| Crystal | Theory | Remark | Result |
|---|---|---|---|
| the reaction CHC* → CH* + C* on Ru(0001) | r²SCAN+rVV10//rev-vdW-DF2 | the same calculation in rev-vdW-DF2 missed its lab check | intrinsic activation energy of the surface step, from the adsorbed reactant 1.07 eV |
| gas-phase dissociative electron attachment e⁻ + AlMe2I → AlMe2 + I⁻ | CCSD(T)//ωB97X-D3(BJ) | not checked against measurements | thermodynamic threshold (T = 0 K) 0.80 eV |